We ran hybrid DFT (HSE06) on ilmenite IrMgO3 and found that its calculated smallest direct gap is 0.77 eV.

We ran DFT (r2SCAN) on monoclinic ThK2Se3 [C2/m] and found that its calculated smallest direct gap is 3.07 eV.